Crystal; Space group; Theory; Result
AlSnIrO6; P-31c; DFT (r2SCAN); hole eff. mass (ab plane) 1.9 m0
manganese oxide (Mn7O12); Im-3; r2SCAN+U; magnetic moment 1.32 μB/atom
lithium thallium chromium bromide (Li3Tl3CrBr8); C2/m; hybrid DFT (HSE06); maximum absolute site-projected moment within Cr spheres 3.60 μ_B
Fr2LiLuCl6; Fm-3m; hybrid DFT (HSE06); "theoretical direct band gap 6.77 eV; theoretical band gap in the presence of spin-orbit coupling 6.63 eV; theoretical Eg^dir (with SOC) 6.63 eV"
Mg2CuAl3 intermetallic; P63/mmc; DFT (r2SCAN); "imaginary part of the interband dielectric function at 3 eV 12; imaginary part of the interband dielectric function at 5 eV 3.1"
ordered LiBr0.5Cl0.5; P3m1; DFT (r2SCAN); "mean Li Bader volume 3.8 Å^3; mean Br Bader volume 43.7 Å^3; mean Cl Bader volume 39.0 Å^3"
C8H20N2O4; P-1; r2SCAN+rVV10; "C 2p orbital occupancy per atom 2.8; barycentre of the filled part of the C 2p band referenced to the valence band edge Ev -4.44 eV; H 1s orbital occupancy per atom 0.6; barycentre of the filled part of the H 1s band referenced to the valence band edge Ev -5.11 eV; O 2p orbital occupancy per atom 4.8; barycentre of the filled part of the O 2p band referenced to the valence band edge Ev -2.85 eV"
CuFe2O4; P4122; r2SCAN+U shifted to the HSE06 gap; "real part of the refractive index at 589 nm with the electric field perpendicular to c 2.27; n (E ∥ c, λ = 589 nm) 2.11"
Ti2RuIr; Fm-3m; DFT (r2SCAN); total spin magnetic moment with spin-orbit coupling 0.19 μB per formula unit
CmCl5; P-1; r2SCAN+rVV10; theoretical direct band gap 3.16 eV
vanadium cobalt nitride (V3CoN); Cmcm; DFT (r2SCAN); "principal component of the electric field gradient at the cobalt site -5.13 ×10²¹ V/m²; EFG asymmetry (Co) 0.35; Co quadrupolar coupling constant CQ (absolute value) 52.1 MHz; Co NQR frequency ν_NQR (highest line) 11.0 MHz; principal component of the electric field gradient at the nitrogen site -0.71 ×10²¹ V/m²; EFG asymmetry (N) 0.02"
SrCu4Sn intermetallic; F-43m; DFT (r2SCAN); non-SOC r2SCAN band gap 0.17 eV
Sc3Pt2Zn intermetallic; P-3m1; DFT (r2SCAN); V/N 17.9 Å3/atom
calcium rhodium germanide (CaRh2Ge2); P4/nmm; hybrid DFT (HSE06); theoretical VBM–CBM gap 0.00 eV
potassium plutonium fluoride (KPuF6); P-31c; r2SCAN+U; magnetic moment 0.38 μB/atom
LaRhPdSbAs; P4/nmm; hybrid DFT (HSE06); theoretical band gap in the presence of spin-orbit coupling 0.00 eV